DFT results

Compound	Symmetry	Functional	Bulk modulus [GPa]
indium gold antimonide InAuSb₂	#156	PET-OMat-S (machine-learned potential)	43